MgTe<sub>2</sub>Zn(010) surface in Pna2<sub>1</sub> (8.9 Å thin film) was studied in HISS, where its VBM depth below vacuum equals 6.4 eV.

The (010) surface of In3PSb2 in Cm (6.7 Å film) was studied in HSE06, where its VBM depth below vacuum equals 5.0 eV.